Simulation summary

Compound; Symmetry; Case; Functional; Bond distance r_Si–Ga (bond with the largest elongation, shear strain 38.5%) [angstrom]; Bond distance r_Si–Ga (bond with the largest elongation, shear strain 42%) [angstrom]; Bond distance r_Si–Ga (bond with the largest elongation, shear strain 45.5%) [angstrom]
Si; Fd-3m; ordered alloy with Ga on 1 of 16 Si sites, neutral Si15Ga cell of symmetry F-43m, in shear on (111) along [11-2], other stresses relaxed; r2SCAN; 2.503; 2.511; 2.523